DFT results

In5SnBiSb2Te in P1
functional: r²SCAN+D3(BJ)-ATM
calculated band-gap energy: 0.00 eV

Al3NP2 in P63mc
functional: PET-OMAD-S (machine-learned potential)
C44: 40.35 GPa
Poisson's ratio (Hill): 0.309
Vickers hardness (empirical model): 6.498 GPa
polycrystalline longitudinal elastic wave velocity v_l: 7.777 km/s
speed of sound (shear waves, polycrystal): 4.086 km/s
Debye temperature (elastic): 530.7 K